We ran r²SCAN with a full core hole on an O atom (neighbours Zn at 1.99 Å (which has 4 O), In at 2.03 Å (5 O), In at 2.08 Å (5 O)) in low-density amorphous InGaZnO₄ (4.75 g/cm³) (pristine structure from quench run 7, 1 eV line broadening, absolute energy scale set by the measured peak of ZnO) (remark: such values missed their lab check; a learned potential made the glass) and found that its O K-edge onset energy (σ = 0.25 Mb) is 531.14 eV, its spectral centroid E_c of the oxygen K-edge absorption in the range 528 to 548 eV is 538.18 eV, its location of the 1st of 4 maxima in the O K-edge absorption cross-section is 533.3 eV, its photon energy of O K-edge absorption peak 2 of 4 is 535.2 eV, its E_peak (O K-edge absorption, peak 3 of 4) is 538.7 eV and its energy position of peak 4 of 4 in the O K-edge X-ray absorption near-edge structure is 544.4 eV. When an O atom (neighbours In at 2.07 Å (which has 5 O), In at 2.08 Å (5 O), In at 2.11 Å (4 O)) in non-crystalline In₂O₃ (pristine structure from quench run 7, 1 eV line broadening, absolute energy scale set by the measured peak of ZnO) is calculated with r²SCAN with a full core hole (remark: such values missed their lab check; a learned potential made the glass), the O K-edge onset energy (σ = 0.25 Mb) is 531.33 eV, the spectral centroid E_c of the oxygen K-edge absorption in the range 528 to 548 eV is 538.60 eV, the location of the 1st of 4 maxima in the O K-edge absorption cross-section is 533.2 eV, the photon energy of O K-edge absorption peak 2 of 4 is 536.1 eV, the E_peak (O K-edge absorption, peak 3 of 4) is 540.1 eV and the energy position of peak 4 of 4 in the O K-edge X-ray absorption near-edge structure is 546.1 eV. We ran r²SCAN with a full core hole on an O atom (neighbours Ga at 1.83 Å (which has 4 O), Zn at 1.92 Å (3 O), Zn at 1.92 Å (4 O); 2.86 Å from the defect) at an O vacancy (charge 0; the missing O was bonded to 1 Ga and 2 Zn; nearest metals Ga at 1.5 Å, Zn at 1.6 Å, Zn at 1.7 Å, Zn at 3.5 Å and Zn at 3.6 Å) in amorphous Ga-Zn oxide (Ga:Zn = 1:1) (1 eV broadening, energy scale calibrated to ZnO's measured peak) (remark: such values missed their lab check; a learned potential made the glass) and found that its O K-edge onset energy (σ = 0.25 Mb) is 531.93 eV, its spectral centroid E_c of the oxygen K-edge absorption in the range 528 to 548 eV is 538.79 eV, its location of the 1st of 4 maxima in the O K-edge absorption cross-section is 533.2 eV, its photon energy of O K-edge absorption peak 2 of 4 is 535.0 eV, its E_peak (O K-edge absorption, peak 3 of 4) is 537.0 eV and its energy position of peak 4 of 4 in the O K-edge X-ray absorption near-edge structure is 543.5 eV. We ran r²SCAN with a full core hole on a random O atom in gallium zinc oxide (amorphous, 2 Ga per 1 Zn) (no defects introduced) (remark: such values missed their lab check; a learned potential made the glass) and found that its ⟨E_onset⟩ of the O K edge (mean of 64 sites, σ_abs = 0.25 Mb, broadening 1 eV, aligned to exp. ZnO peak) is 532.70 eV, its minimum O K-edge absorption onset over 64 sites (cross-section threshold 0.25 Mb, 1 eV broadening, calibrated to the measured ZnO peak) is 531.85 eV, its 64-site maximum of the O K-shell photoabsorption threshold E_th (0.25 Mb crossing, 1 eV smearing, calibrated to the experimental ZnO peak position) is 533.47 eV, its 1σ width of the distribution of O K-edge absorption onset energies over 64 sites is 0.38 eV, its photon energy at which the O K-edge cross-section first reaches 0.25 Mb, averaged over the 30 sites bonded to 2 Ga and 1 Zn (1 eV broadening, calibrated to the measured ZnO peak) is 532.67 eV and its photon energy at which the O K-edge cross-section first reaches 0.25 Mb, averaged over the 4 sites bonded to 2 Ga and 2 Zn (1 eV broadening, calibrated to the measured ZnO peak) is 532.86 eV. When an O atom (neighbours Ga at 1.86 Å (which has 5 O), Ga at 1.87 Å (5 O), Ga at 1.94 Å (5 O); 2.64 Å from the defect) at an O vacancy (charge 0; the missing O was bonded to 1 In, 1 Ga and 1 Zn; nearest metals In at 2.3 Å, Zn at 2.3 Å, Ga at 2.6 Å, Ga at 2.6 Å and Zn at 3.2 Å) in amorphous 1:4:1 indium-gallium-zinc oxide (broadening = 1 eV, energy calibrated to expt. ZnO peak) is calculated with r²SCAN with a full core hole (remark: such values missed their lab check; a learned potential made the glass; it may ionize in a larger cell; includes a lasting rearrangement of the glass), the O K-edge onset energy (σ = 0.25 Mb) is 532.29 eV, the spectral centroid E_c of the oxygen K-edge absorption in the range 528 to 548 eV is 539.63 eV, the location of the 1st of 3 maxima in the O K-edge absorption cross-section is 534.0 eV, the photon energy of O K-edge absorption peak 2 of 3 is 536.8 eV and the E_peak (O K-edge absorption, peak 3 of 3) is 542.2 eV. When an O atom (neighbours Zn at 1.93 Å (which has 4 O), Zn at 2.01 Å (5 O), Zn at 2.04 Å (4 O), Zn at 2.08 Å (4 O)) in gallium zinc oxide (amorphous, 1 Ga per 5 Zn) (pristine structure from quench run 4, 1 eV line broadening, absolute energy scale set by the measured peak of ZnO) is calculated with LAK with a full core hole on r²SCAN geometries (remark: such values missed their lab check; a learned potential made the glass), the O K-edge onset energy (σ = 0.25 Mb) is 531.24 eV, the spectral centroid E_c of the oxygen K-edge absorption in the range 528 to 548 eV is 538.72 eV, the location of the 1st of 2 maxima in the O K-edge absorption cross-section is 533.8 eV and the photon energy of O K-edge absorption peak 2 of 2 is 540.5 eV. We ran LAK with a full core hole on r²SCAN geometries on an O atom (neighbours Ga at 1.85 Å (which has 5 O), Zn at 1.90 Å (4 O), In at 2.21 Å (6 O)) in amorphous 2:1:1 indium-gallium-zinc oxide (pristine structure from quench run 8, 1 eV line broadening, absolute energy scale set by the measured peak of ZnO) (remark: such values missed their lab check; a learned potential made the glass) and found that its O K-edge onset energy (σ = 0.25 Mb) is 531.93 eV, its spectral centroid E_c of the oxygen K-edge absorption in the range 528 to 548 eV is 538.44 eV, its location of the 1st of 3 maxima in the O K-edge absorption cross-section is 535.5 eV, its photon energy of O K-edge absorption peak 2 of 3 is 538.8 eV and its E_peak (O K-edge absorption, peak 3 of 3) is 544.5 eV. When an O atom (of a hydroxyl; neighbours Zn at 2.08 Å (which has 4 O), Zn at 2.08 Å (4 O), In at 2.17 Å (6 O); H at 0.987 Å; 0.99 Å from the defect) at interstitial H (charge +1; as a hydroxyl; nearest metals Zn at 2.5 Å, Zn at 2.5 Å, In at 2.6 Å, In at 2.7 Å and In at 2.8 Å) in amorphous In-Ga-Zn oxide (In:Ga:Zn = 1:3:2) (1 eV broadening, energy scale calibrated to ZnO's measured peak) is calculated with r²SCAN with a full core hole (remark: such values missed their lab check; a learned potential made the glass), the O K-edge onset energy (σ = 0.25 Mb) is 533.82 eV, the spectral centroid E_c of the oxygen K-edge absorption in the range 528 to 548 eV is 539.16 eV, the location of the 1st of 2 maxima in the O K-edge absorption cross-section is 536.7 eV and the photon energy of O K-edge absorption peak 2 of 2 is 538.4 eV.